1. monoclinic B<sub>2</sub>NAs (Cm): GFN1-xTB (tight binding) D(E) averaged from about 0.4 eV below to about 0.4 eV above E<sub>F</sub> 0.188 states/eV per atom
2. rhombohedral beryllium zinc telluride BeZn<sub>6</sub>Te<sub>7</sub> (R3): HSE06 average electron effective mass 0.13 m0
3. rhombohedral Rb<sub>3</sub>VSeTe<sub>3</sub> (R3m), cell parameters taken from Rb<sub>3</sub>NbSeTe<sub>3</sub>: PET-OMat-S (machine-learned potential) modulus of rigidity (Hill average) 5.50 GPa, isotropic Young's modulus in the Voigt–Reuss–Hill (VRH) scheme 13.80 GPa, stiffness matrix element C11 15.65 GPa, stiffness matrix element C12 4.32 GPa, stiffness matrix element C13 6.53 GPa, stiffness matrix element C33 19.07 GPa
4. rhombohedral Y<sub>8</sub>GaSb<sub>3</sub>Te<sub>4</sub> (R-3m): r2SCAN D(E) averaged from about 0.4 eV below to about 0.4 eV above E<sub>F</sub> 0.294 states/eV per atom
5. TaRh5 (Cmmm): HSE06 Debye temperature Θ<sub>D</sub> from the average sound velocity 467.7 K
6. monoclinic rubidium tetrachloroaurate(III) (RbAuCl<sub>4</sub>) (P2<sub>1</sub>/c): PET-OMAD-S+D3(BJ) (machine-learned potential) lowest zone-center optical phonon frequency (negative if imaginary) 23.12 1/cm
7. hexagonal Ta-Au compound TaAu<sub>3</sub> (P-6m2): HSE06 incompressibility 156 GPa
8. orthorhombic cesium zinc silicide Cs<sub>2</sub>ZnSi (Cmcm), -1% (001) biaxial strain: HSE06 volume 38.4 Å³ per atom
9. monoclinic SrCaPd<sub>2</sub>Ga<sub>4</sub>Si<sub>2</sub> (C2): PET-OMAD-S (machine-learned potential) volume 18.4 Å³ per atom
10. orthorhombic C<sub>2</sub>H<sub>2</sub>N<sub>2</sub>S<sub>2</sub> (Pbca), at 3 gigapascals: GW (G0W0 from r2SCAN) (remark: doubtful: the cells may differ in a second way, such as a distortion that only some of them made, so their differences needn't come from the stated change) computed minimum direct band gap 4.648 eV
11. orthorhombic cerium copper hafnium nitride CeCuHf<sub>2</sub>N<sub>4</sub> (Cmcm), +2.4% (001) biaxial strain, out-of-plane dimension fixed: HSE06 computed band-gap energy 0.00 eV
12. monoclinic lanthanum aluminum titanium oxide LaAlTiO<sub>5</sub> (C2/c), -3% (001) biaxial strain: HSE06 computed band-gap energy 5.19 eV
13. WNi7 (P-6m2), +3% uniaxial strain along [1-100], other dimensions held: SOGGA11 D(E) averaged from about 0.2 eV below to about 0.2 eV above E<sub>F</sub> 1.314 states/eV per atom, strain energy 9.023 meV/atom, applied uniaxial stress (σ > 0 for tension) 7.815 GPa
14. tetragonal nickel beryllium zinc sulfide NiBeZn<sub>2</sub>S<sub>4</sub> (I-42m): PBEsol+DMFT computed band-gap energy 2.92 eV
15. Ca4BiTe2Br (Cccm): PET-OMat-S+D3(BJ) (machine-learned potential) volume 31.1 Å³ per atom
16. trigonal manganese rhodium antimonide Mn<sub>2</sub>Rh<sub>3</sub>Sb (P-3m1): r2SCAN volume 15.2 Å³ per atom
17. tetragonal rubidium copper iron telluride RbCuFeTe<sub>2</sub> (I-4m2): MACE-MPA-0 (machine-learned potential) (remark: not the ground state) stiffness matrix element C44 12.76 GPa, Voigt-Reuss-Hill Poisson ratio ν<sub>VRH</sub> 0.255, longitudinal acoustic velocity (polycrystalline average) 2.834 km s⁻¹, transverse wave speed c<sub>T</sub> in a polycrystalline solid 1.624 km s⁻¹, Debye temperature Θ<sub>D</sub> from the average sound velocity 176.0 K
18. orthorhombic chromium iron cobalt boride Cr<sub>6</sub>FeCoB<sub>4</sub> (Amm2), +1.6% (001) biaxial strain: SCAN D(E) averaged from about 0.4 eV below to about 0.4 eV above E<sub>F</sub> 0.711 states/eV per atom
19. hexagonal Pb<sub>8</sub>SSe<sub>7</sub> (P-6m2): r2SCAN average electron effective mass 0.25 m0
20. XeC2O4F2 (C2/m), at 1.5 GPa: PET-MAD-S 1.6+D3(BJ) (machine-learned potential) volume 15.1 Å³ per atom
21. orthorhombic Ti-Ta-Co-Ga compound Ti<sub>3</sub>TaCo<sub>4</sub>Ga<sub>4</sub> (Pmm2): HISS magnetic moment 0.68 μ_B/atom
22. monoclinic cobalt platinum palladium silicide CoPt<sub>2</sub>PdSi<sub>4</sub> (Pm): LDA formation enthalpy -0.70 eV atom⁻¹
23. cubic Hg-In compound HgIn<sub>7</sub> (Fm-3m): WC D(E) averaged from about 0.2 eV below to about 0.2 eV above E<sub>F</sub> 0.400 states/eV per atom
24. tetragonal InAl<sub>2</sub>BSb<sub>4</sub> (P-4m2): PET-OMat-S (machine-learned potential) volume 28.5 Å³ per atom
25. cubic samarium iridium boride SmIr<sub>3</sub>B (Pm-3m), +0.75% (001) biaxial strain: PBEsol volume 15.1 Å³ per atom
26. trigonal Co-Au-Cu-In compound CoAuCuIn<sub>3</sub> (P-3m1): MACE-MPA-0 (machine-learned potential) formation enthalpy 0.00 eV atom⁻¹
27. rhombohedral Fe-Co-Ni compound Fe<sub>5</sub>Co<sub>2</sub>Ni (R3m), +1.2% (0001) biaxial strain: HSE06 D(E) averaged from about 0.2 eV below to about 0.2 eV above E<sub>F</sub> 0.249 states/eV per atom, DOS spin polarization near E<sub>F</sub> -8.05 %, maximum spin magnetic moment on a single atom 3.282 μ_B
28. orthorhombic strontium manganese iridium arsenide SrMnIrAs<sub>2</sub> (F222): PBEsol+DMFT highest long-lived on-site d-electron moment in the paramagnetic (PM) phase 2.443 μ_B, largest unscreened (instantaneous) d-shell local moment 2.915 μ_B
29. tetragonal Co-Cu-Al compound Co<sub>4</sub>CuAl<sub>3</sub> (P4mm): AM05 (remark: doubtful: it includes the strain energy of another functional's geometry) formation enthalpy -0.18 eV atom⁻¹
30. Ti3Rh2In3 (P-62m): WC (remark: doubtful: it includes the strain energy of another functional's geometry) formation enthalpy -0.51 eV atom⁻¹
31. tetragonal germanium disulphide (GeS<sub>2</sub>) (P4<sub>2</sub>/nmc), at 4 gigapascals: r2SCAN direction-averaged hole mass m<sub>h</sub> (harmonic mean) 1.144 m0
32. Sn7C (Pmm2): MS0 D(E) averaged from about 0.2 eV below to about 0.2 eV above E<sub>F</sub> 0.198 states/eV per atom